Computed values

compound	space group	theory	magnetic moment per atom [μ_B/atom]
orthorhombic CaNiIn2O5	Pnma	r²SCAN+U	0.00